AgInSn(110) (space group F-43m, No. 216) (9.3 Å thick) was studied in HSE06, where its theoretical band gap equals 0.00 eV.